Mg2EuH6 in P4/mmm, No. 123 by r²SCANh => computed max. energy gap near E_F 1.002 eV, computed occupied-unoccupied gap 1.002 eV, maximum spin magnetic moment on a single atom 6.829 μB